Simulation summary

crystal; symmetry; theory; magnetization M [μB/atom]
MnO6PdTe; P-31c; r2SCAN+U; 0.00
C14H32B2CoO18; P-1; r2SCAN+rVV10; 0.04
Ba4YRu3O12; Cm; r2SCAN; 0.00
O14P4TlV2; P-1; r2SCAN+U; 0.14